crystal  symmetry  theory  volume [Å³/atom]
Hf₂TaNbN₂ (hafnium tantalum niobium nitride)  P4mm  PBEsol  13.8
CsRbPdSe₂ (cesium rubidium palladium selenide)  Imm2  HSE06  31.4
Sb₆Se₄Te₅  C2/m  MACE-MPA-0+D3(BJ) (machine-learned potential)  29.5
ScTaO4  I41/a  SevenNet-0 (machine-learned potential)  11.3
intermetallic PtAgCu₂  P4/mmm  r²SCAN  13.9
Zr₂Ge (zirconium germanide)  I4/mcm  r²SCAN  20.0
PdNiSb₄ (palladium nickel antimonide)  P2₁/c  HSE06  21.4
PdNi₂InSb (palladium nickel indium antimonide)  P3m1  PET-OMat-S (machine-learned potential)  16.9
HfZr₃O₈ (hafnium zirconium oxide)  I4̄2m  r²SCAN  11.2
intermetallic MnFeAl₂  Fm3̄m  optPBE-vdW  12.4
Ta4V4Fe3Co  P4/nbm  r2SCAN+rVV10  14.0
Pt3Cu4Al  R3m  PET-OMAD-S (machine-learned potential)  13.3
Tl2MnSnBr6  R-3  MS0  33.5
W4NbMoGe4Si8  Amm2  rSCAN  14.1
intermetallic Cu₄Zn₃  C2/m  r²SCAN  12.3
L12 DyAl₃  -  PBEsol  18.5
intermetallic V₄CrW  P2/m  SevenNet-l3i5 (machine-learned potential)  13.4
intermetallic WPd₈  I4/mmm  SevenNet-0 (machine-learned potential)  15.4
Nb₂N₃ (niobium nitride)  Pnma  PET-OMAD-S (machine-learned potential)  9.8
CaTlSBr  R3m  r2SCAN+rVV10  29.1
intermetallic Pd₈In  I4/mmm  PBEsol  15.0
La₂Pd₃PtAgGa₃  Cm  PBEsol  19.2
Ba₂Ca₂Cd₂AsPBi₂  Cm  r²SCAN  31.3
intermetallic NbCrMo  Imma  PET-OMat-S (machine-learned potential)  15.7